HSE06 on r2SCAN+rVV10 geometries gives HfO$_2$ (polar orthorhombic, Pca2_1) co-doped with Y on 6.25% and Ce on 3.12% of cation sites, with charge-compensating vacancies on 1.56% of the O sublattice (zero stress, one Hf$_{29}$Y$_2$CeO$_{63}$ SQS supercell, coherent switching, oxygen moving across the cation planes, Pbcm pathway) (remark: not checked against measurements) a ferroelectric switching barrier of 187.4 meV per formula unit.
DFT (PBEsol) gives polar orthorhombic HfO$_2$ (space group 29) with a cation-site C fraction of 3.12% (zero stress, one Hf$_{31}$CO$_{64}$ SQS supercell, coherent switching, oxygen moving across the cation planes, Pbcm pathway) (remark: not checked against measurements) a ferroelectric switching barrier of 226.2 meV per formula unit, a ΔE between final and initial polarization states, E$_{final}$ − E$_{initial}$, with dopants kept on their original sites of 0.0 meV per formula unit and a P$_s$ = ΔP/2 along the c axis of 70.0 μC/cm².
r2SCAN+rVV10 gives polar orthorhombic (Pca21) ZrO2 with Gd on 12.5% of the cation sites, Ti on 6.25% of the cation sites and compensating vacancies on 3.12% of the O sites (stress-free, one quasi-random Zr26Gd4Ti2O62 cell, lowest unconstrained path found for polarization reversal in 32 formula units) (remark: not checked against measurements; the polar phase is strongly distorted) a ferroelectric switching barrier of 74.5 meV per formula unit.
DFT-LDA predicts that polar orthorhombic (Pca21) Hf$_{0.5}$Zr$_{0.5}$O$_2$ with Sc on 6.25% of the cation sites and compensating vacancies on 1.56% of the O sites ((111) film, -3% biaxial strain, Hf$_{15}$Zr$_{15}$Sc$_2$O$_{63}$ SQS cell, homogeneous polarization switching via the tetragonal phase) (remark: not checked against measurements; probably an upper bound) has a ferroelectric switching barrier of 20.5 meV per formula unit.
DFT-LDA gives polar orthorhombic (Pca21) ZrO$_2$ with Ca on 3.12% of the cation sites and compensating vacancies on 1.56% of the O sites ((111) film, -3% biaxial strain, one Zr$_{31}$CaO$_{63}$ SQS, lowest-barrier unconstrained switching path found, 32 f.u.) (remark: not checked against measurements; the path passes a structure below both polar states) a ferroelectric switching barrier of 19.5 meV per formula unit.
r2SCAN+rVV10 predicts that wurtzite AlN alloyed with Zn and Hf at 8.33% and 8.33% of the cation sites, respectively (stress-free, one Al$_{40}$Zn$_4$Hf$_4$N$_{48}$ SQS, homogeneous ferroelectric reversal along the path through the layered-hexagonal nonpolar reference) (remark: not checked against measurements) has a ferroelectric switching barrier of 186.2 meV per formula unit, a ΔE between final and initial polarization states, E$_{final}$ − E$_{initial}$, with dopants kept on their original sites of 2.0 meV per formula unit and a P$_s$ = ΔP/2 along the c axis of 125.5 μC/cm².
HSE06 on r2SCAN+rVV10 geometries gives wurtzite GaN alloyed with In at 50% of the cation sites (zero stress, single Ga$_{24}$In$_{24}$N$_{48}$ SQS, lowest-energy unconstrained switching path found, 48 f.u. reversed) (remark: not checked against measurements) a ferroelectric switching barrier of 92.6 meV per formula unit.
r2SCAN meta-GGA predicts that polar orthorhombic (Pca21) ZrO$_2$ with Gd on 6.25% of the cation sites and compensating vacancies on 1.56% of the O sites (-3% biaxially strained (001) film, disorder represented by a single Zr$_{30}$Gd$_2$O$_{63}$ SQS, concerted polarization flip via Pbcm as the oxygens pass between cations from one side of their plane to the other) (remark: not checked against measurements) has a ferroelectric switching barrier of 119.1 meV per formula unit, a ΔE between final and initial polarization states, E$_{final}$ − E$_{initial}$, with dopants kept on their original sites of 18.6 meV per formula unit and a P$_s$ = ΔP/2 along the c axis of 68.9 μC/cm².